We ran r²SCAN on HfTiZn4 (Pmmm) and found that its C44 is 83.5 GPa, its C55 is 76.8 GPa and its C66 is 78.6 GPa.
We ran r2SCAN+rVV10 on Rb2SnTe4Zn2 (C2/m) and found that its Rb 4p orbital occupancy per atom is 6.0, its occupied Rb 4p band center relative to the valence band maximum is -11.91 eV, its Zn 3d orbital occupancy per atom is 10, its occupied Zn 3d band center relative to the valence band maximum is -7.48 eV, its Sn 5s orbital occupancy per atom is 1.9 and its occupied Sn 5s band center relative to the valence band maximum is -5.72 eV.
When BiS2Se3Y6 (C2/m) is calculated with r²SCAN, the interband ε2 at 3 eV is 4.5 and the interband ε2 at 5 eV is 7.3.
When ZnCrTiS4 (Imma) is calculated with r²SCAN, the bulk modulus B0 is 90 GPa.
When ClHoO3Te (Pnma) is calculated with r²SCAN, the DOS effective mass md* of the conduction band is 8.6 mₑ, the CB effective density of states at 300 K is 6.4e+20 per cm³, the gap to the next-higher conduction band is 0.00 eV, the valence-band hole effective mass is 4.6 mₑ, the hole density-of-states effective mass is 8.8 mₑ and the hole effective density of states (Nv) at 300 K is 6.6e+20 per cm³.
When As3Ba8Cl4Rh (R-3m) is calculated with r2SCAN+rVV10, the V/N is 35 Å3/atom.
We ran r²SCAN on Al3IrPt2 (P4/mmm) and found that its interband ε2 at 0.5 eV is 57, its interband ε2 at 0.75 eV is 23, its interband ε2 at 1 eV is 20, its interband ε2 at 1.25 eV is 17, its interband ε2 at 1.5 eV is 11 and its interband ε2 at 2 eV is 8.6.
When alpha-C2Th is calculated with r²SCAN, the plasma frequency is 5.71 eV, the vF,rms is 7.70 ×10⁵ m/s, the interconnect figure of merit ρλ is 11.9 ×10⁻¹⁶ Ω m², the minimum plasma energy ħω_p is 3.71 eV, the max. plasma freq. is 6.73 eV and the resistivity scaling figure of merit ρλ for the best axis is 8.68 ×10⁻¹⁶ Ω m².